First-principles data

compound; symmetry; system; functional; remark; net spin magnetization integrated over the cell [μB]; highest spin magnetic moment among all atomic sites [μB]
gadolinium aluminate perovskite; #62; Sn_Al, 1 in 8; MVS; -; 55; 6.648
FeC6N6H8O2; #12; Si_N (next to 2 C), 1 in 12; rVV10; -; 9; 3.558
ZrAuIn; #216; Cd_In, 1 in 8; DFT-r2SCAN; doubtful: the moment doesn't fit the electron count, so bands are partly filled on this k-mesh; 0.637; 0.084
InVO4 (indium vanadate); #30; neutral In_V, 24-atom cell; MN15-L; -; 2; 0.292
CdSnPSb; I212121; V substituting for Sn, 1 in 8; DFT-PBEsol; -; 0.987; 1.123
Al7As2Sb5; Cm; neutral Al vacancy (site 2 of 7), 42-atom cell; EV93; doubtful: the moment doesn't fit the electron count, so bands are partly filled on this k-mesh; 1.245; 0.173
LuTlS2; #166; Cd_Tl, 1 in 7; DFT (LDA); doubtful; 0.406; 0.116
Ga6NP5; #156; neutral V_P (site 3 of 5), 48-atom cell; DFT-r2SCAN; doubtful: the moment doesn't fit the electron count, so bands are partly filled on this k-mesh; 0.778; 0.051
cubic STO; -; W_Ti, 1 in 8; DD-r2SCANH; doubtful; 0.500; 0.138
Ca2NiTe4O10Cl2; #2; neutral V_Cl, 38-atom cell; SOGGA; -; 2.998; 1.470
Pb2SnSTe2; #156; Cl_Te (next to 6 Pb), 1 in 8; DFT-HSE06; doubtful; 0.500; 0.024
chalcopyrite MgSiP2; I-42d; Sc substituting for Mg, 1 in 16; DFT-r2SCAN; doubtful: the moment doesn't fit the electron count, so bands are partly filled on this k-mesh; 0.750; 0.339